Simulation summary

CdZn2O3 [Imm2]; r2SCAN; lattice parameter along the a axis 3.309 Å; unit-cell parameter b 10.04 Å; lattice parameter c 4.735 Å; ρ 6.149 g/cm3; mean NN distance 2.003 Å
Ti2TaNbCu8 [C2/m]; PBEsol (remark: without LO-TO splitting); highest optical phonon frequency at Γ 310 cm^-1
Sc2RuCd2 [I4/mmm], cell parameters taken from Sc2RuZn2; PBEsol; DOS within ~0.2 eV of E_F 0.412 states/eV per atom
NiB [Cmcm], -3% uniaxial strain along [010]; HSE06; theoretical E_gap 0.00 eV; vs experiment: unstrained NiB (Cmcm): band gap 0 eV (metallic, no gap)
PbPtO4 [I41md]; r2SCAN-L (remark: doubtful); electron effective mass m* 0.34 m_e
V3Mo3Si2 [R32]; r2SCAN; e-ph resistivity at 300 K (I ∥ ab) 41.12 μΩ-cm; c-axis electron-phonon resistivity at 300 K 38.02 μΩ-cm; total EPC strength λ 0.345; electronic mean free path at T = 300 K 4.987 nm
K4NiP2S8 [P-1]; LDA (remark: doubtful: it includes the strain energy of another functional's geometry); E_form -0.91 eV/atom
A15 V3Au [Pm-3n], -0.8% biaxial strain in the (110) plane; r2SCAN (remark: without LO-TO splitting); highest optical phonon frequency at Γ 250 cm^-1
ZrNb2N3 [R32]; r2SCAN; volume 11.1 A^3/atom
Ta3Ir2In3 [P-62m]; mBEEF; DOS within ~0.2 eV of E_F 0.541 states/eV per atom
Mg3Zr2 [R-3m], ε_biax = +1% in the (0001) plane; EAM (force field); volume 22.9 A^3/atom
CaMg3C8 [Immm]; PBEsol; volume 13.7 A^3/atom
MgAg2SiSe2S2 [Pc]; AM05; E_form -0.54 eV/atom
PbB2ZrS6 [R-3]; r2SCAN; volume 22.2 A^3/atom
Hf3ZrN2S2 [P3m1], cell parameters taken from Hf3ZrC2S2; r2SCAN; e-ph resistivity at 300 K (I ∥ ab) 32.28 μΩ-cm; c-axis electron-phonon resistivity at 300 K 95.30 μΩ-cm; total EPC strength λ 0.908; electronic mean free path at T = 300 K 3.131 nm
zinc-blende BeS [F-43m]; PBEsol on HSE06 bands+SOC; isotropic average of the electron mobility at T = 300 K 508.4 cm2/V·s; average electron mobility in the strained plane at 300 K 508.4 cm2/V·s; out-of-plane component of the electron mobility μ_n under in-plane strain (300 K) 508.4 cm2/V·s; directionally averaged hole mobility at 300 K 136.7 cm2/V·s; average hole mobility in the strained plane at 300 K 136.7 cm2/V·s; component of the hole mobility tensor normal to the strained plane at 300 K 136.7 cm2/V·s